{"compound": "hydroxylated monoclinic ZrO2(-111), with 4.5 bridging OH per nm²", "system": "surface Zr atom (bonded to 6 O, and to N of the adsorbate; 1.5 Å below the adsorbate-free surface's top heavy atom) beside intact adsorbed SiH2(NEt2)2, coverage 0.75 per nm²", "method": "HSE06 ΔSCF on r2SCAN+rVV10 geometries", "remark": "its lab check passed, but had no case like this; its calibration, in a metal, may not carry over; a bond of the surface opens; less sure for a transition metal in a compound", "Zr 3d5/2 core-level binding energy (CLBE, from the surface's pre-adsorption vacuum level, aligned to one measured peak) [eV]": 185.93}